First-principles data

crystal, symmetry, theory, bulk elastic modulus [GPa]
MgIrSb, F-43m, DFT-LDA, 128
ScRh2Ni, P4/mmm, HSE06 hybrid DFT, 189
Nb2VMn3, P4/mmm, MACE-MPA-0 (machine-learned potential), 233
In3BAsSb3, R3m, DFT (PBEsol), 52
Zn2HfO4, Imma, HISS, 170
Ta2Nb3VC3, P3m1, DFT (PBEsol), 243
La2Au3Cu, Pmm2, MACE-MPA-0 (machine-learned potential), 73
W2CuRuIr2Rh2, C222, DFT (PBEsol), 326
Na2SnTeO6, R-3, DFT (PBEsol), 139
HfRh2Co, P4/mmm, HSE06 hybrid DFT, 201
NaCu3Se2, P-3m1, DFT (PBEsol), 25
HfZrN2O, I4mm, DFT (PBEsol), 161
Sc3PdGa5, P-62m, PET-OMat-S (machine-learned potential), 92
RhCuGa2, I-4m2, PET-OMat-S (machine-learned potential), 138
MgPb3Sn2Se6, P3m1, DFT (PBEsol), 56
Sr2TeBr2, R-3m, DFT-LDA, 21